First-principles data

compound; system; theory; remark; thermodynamically stable charge state with the Fermi level at the Si valence band maximum [e]; stable charge q with the Fermi energy at the bottom of the Si conduction band [e]
an O dangling bond (backed by one Si) near the interface of SiO2 on Si(111) (model 2); 0.7 Å into the amorphous SiO2 from interface 2; HISS; "one site in one model; shallow levels aren't counted"; 0.00; -1
nitrogen vacancy (V_N) in the vicinity of the Si4O5N2/Si(001) interface; site with 3 bonded Si neighbours, 0.6 Å into Si from interface 1; HSE06; "one site in one model; shallow levels aren't counted; the carrier is trapped on other atoms nearby"; 1; -1
Si dangling bond (backed by two Si and one O) with P in place of the Si near the interface of HfO2 on Si(001); 0.5 Å deep in Si, interface 1, top HfO2/Si(001) interface; TASK; "one site in one model; shallow levels aren't counted"; 0.00; -2
O vacancy near the interface of a Hf0.5Zr0.5O2 and SiO2 bilayer on Si(001), Hf0.5Zr0.5O2 outermost; 2.3 Å into the amorphous SiO2 from interface 3, the second interface of SiO2 with Hf0.5Zr0.5O2, at a site bonded to 2 Si; HSE06; "one site in one model; shallow levels aren't counted; includes a wider rearrangement of the stack"; 2; 0.00
dangling bond on a silicon atom with two Si and one O nearest neighbors, in the vicinity of the Al2O3/Si(001) interface; 0.6 Å deep in Si, interface 1, top Al2O3/Si(001) interface; TASK; "one site in one model; shallow levels aren't counted"; 1; -1
two-Si-backed N dangling-bond trap near the Si3N4-on-Si(001) interface; 0.4 Å deep in a-Si3N4, measured from interface 1; HISS; "one site in one model; shallow levels aren't counted; the defect moves or rebonds away from this site"; 1; -1
interstitial H near the interfaces of the HfO2/SiO2 stack on Si(001); 1.0 Å into Si from interface 1, upper Si(001)/SiO2 interface, 2 Si bonds at q = +1, 1 Si bonds at q = -1; TASK; "one site in one model; shallow levels aren't counted; probably a metastable form; its depth differs with its charge"; 1; -1